First-principles data

We ran DFT-PBE on a nanosheet of aluminum monoselenide and found that its ionization potential is 5.8 eV.
We ran DFT-PBE on the (100) surface of FeB-type hafnium monosilicide [Pnma] (film 6.9 angstroms in thickness) and found that its work function is 2.9 eV.
When a Sn-for-Bi substitution (Sn_Bi) in rhombohedral BiRuO₃ [R3c] (substitution level 1/6) is calculated with DFT-PBE, the substitution energy is -0.3 eV.
When I substituting for Se (site 3 of 3) in Ga4Se3S [Pm] (1 in 12) is calculated with PBE+D4, the calculated widest gap near the Fermi level is 1.009 eV and the calculated gap between filled and empty levels is 0.000 eV.
We ran rev-vdW-DF2 on a neutral vacancy on the Nb sublattice (V_Nb) in trigonal NbMoSSe₃ [P3m1] (24 atoms/cell) and found that its mean outward shift of the defect site's first shell of neighbours is 0.008 Å and its largest shift of a host atom is 0.065 Å.
When the (010) surface of monoclinic Al₂In₂BP₅ [Cm] (film 3.8 angstroms in thickness) is calculated with DFT (r2SCAN), the mean distance to the nearest neighbour is 2.170 Å, the distance between the film's outermost nuclei is 3.075 Å and the shortest distance between two atoms is 1.874 Å.
We ran DFT (LDA) on a Sn-for-Al substitution (Sn_Al) (site 1 of 3) in rhombohedral CoAl₆ [R3̄m] (substitution level 1/24) and found that its density of states within about 0.4 eV of the Fermi level is 0.510 states/eV per atom, its spin polarisation near the Fermi level is -6.53 %, its net spin moment of the cell is 1.121 μB and its largest spin moment on one atom is 0.322 μB.
When the (112̄0) surface of rhombohedral PtIr [R3̄m] (film 6.9 angstroms in thickness) is calculated with DFT-PBEsol, the mean distance to the nearest neighbour is 2.622 Å, the distance between the film's outermost nuclei is 5.414 Å and the shortest distance between two atoms is 2.565 Å.
When GeSi2C2Sn [P3m1] is calculated with DFT-PBE, the volume is 16 Å³/atom.
We ran WC on cubic antiperovskite Ca₃PbO (remark: doubtful) and found that its longitudinal speed of sound in a polycrystal is 4.834 km/s, its transverse speed of sound in a polycrystal is 2.994 km/s and its elastic Debye temperature is 349.6 K.
When the (100) surface of orthorhombic PtPdGeSi [Pmn2₁] (film 3.6 angstroms in thickness) is calculated with DFT (r2SCAN), the work function is 4.9 eV.
We ran DFT (LDA) on the (010) surface of C54 titanium disilicide (film 6.2 angstroms in thickness) and found that its work function is 4.9 eV. When TiSi2 (Fddd) is measured, the work function is 4 eV.
When tetragonal MnCuCdAl [P4mm] is calculated with DFT (LDA), the density of states within about 0.2 eV of the Fermi level is 0.409 states/eV per atom, the mean Fermi velocity is 4.980 10⁵ m/s, the spin polarisation near the Fermi level is -7.53 % and the largest spin moment on one atom is 2.995 μB.
We ran DFT-PBEsol on neutral antisite Co on the Si sublattice (Co_Si) (site 1 of 4) in monoclinic CoNi₃Si₄ [Pm] (32 atoms/cell) and found that its mean outward shift of the defect site's first shell of neighbours is 0.022 Å and its largest shift of a host atom is 0.175 Å.
We ran SevenNet-l3i5 (machine-learned potential) on trigonal NbVC [P3m1] (remark: without LO-TO splitting) and found that its highest zone-center phonon is 612 cm-1.
We ran DFT-PBEsol on the (112̄0) surface of rhombohedral In₄AlAs₅ [R3m] (film 8.5 angstroms in thickness) and found that its surface energy is 0.6 J/m2.
We ran DFT-PBEsol on the (100) surface of titania(B) [C2/m] (film 11.6 angstroms in thickness) (remark: doubtful: a label or description may not fit the structure that was computed) and found that its surface energy is 1.5 J/m2. Measurements on TiO2 (rutile, P42/mnm) find a mean surface energy of 2.2 J/m² (calorimetry).
When the (112̄0) surface of trigonal Na₂PdC₂ [P3̄m1] (film 8.9 angstroms in thickness) is calculated with DFT (r2SCAN), the ionization potential is 3.7 eV.
We ran hybrid DFT (HSE06) on the (110) surface of rock-salt lithium hydride (film 8.5 angstroms in thickness) and found that its calculated band gap is 4.2 eV.
We ran DFT (r2SCAN) on neutral H in an interstitial position (Hᵢ) in B4 magnesia (supercell of 36 atoms, under oxygen-rich conditions) (remark: doubtful) and found that its formation energy is 3.2 eV.
When the (001) surface of CoCuTe4 [P21/c] (9.5 Å film) is calculated with MACE-MPA-0 (machine-learned potential), the surface energy is 0.3 J/m2.
When a neutral vacancy on the P sublattice (V_P) (site 8 of 8) in rhombohedral GaAl₇P₈ [R3m] (48 atoms/cell) is calculated with RPBE+D3, the largest spin moment on one atom is 0.071 μB.
We ran DFT-PBE on the (010) surface of orthorhombic Sc₄AlN₅ [Immm] (film 6.7 angstroms in thickness) (remark: doubtful: it includes the strain energy of another functional's geometry) and found that its surface energy is 1.1 J/m2.
When orthorhombic Zr₂VW₃Si₃ [Amm2] is calculated with DFT-PBEsol, the formation energy is -0.5 eV/atom.
We ran DFT-PBE on the (112̄0) surface of NiAs-type chromium antimonide [P6₃/mmc] (film 4.0 angstroms in thickness) and found that its magnetic moment is 1.5 μB/atom.
When a neutral vacancy on the Te sublattice (V_Te) (site 3 of 3) in triclinic Sb₄S₃Te₃ [P1] (40 atoms/cell) is calculated with DFT (LDA), the calculated widest gap near the Fermi level is 0.307 eV and the calculated gap between filled and empty levels is 0.307 eV.
When a nanosheet of trigonal Cd₂In₂O₅ [P3̄m1] (1 ML) is calculated with PBE+D4, the electron affinity is 7.0 eV.
When orthorhombic Ga₂AlNAs₂ [Imm2] is calculated with DFT-PBE, the formation energy is -0.3 eV/atom.
We ran PET-OMat-S+D3(BJ) (machine-learned potential) on monoclinic W₅S₄Se₂Te₄ [Cm] and found that its bulk modulus is 53 GPa.
We ran DFT-PBEsol on rhombohedral InScGa₂O₆ [R3] and found that its bulk modulus is 195 GPa.
When NiAs-type chromium monotelluride is calculated with DFT-PBEsol, the magnetic moment is 1.8 μB/atom. When it is measured, the saturation moment per atom is 1.2 μB (extrapolated to 0 K).
When tetragonal Tl₂Te₅ [I4/m] is calculated with SCAN, the formation energy is -0.1 eV/atom.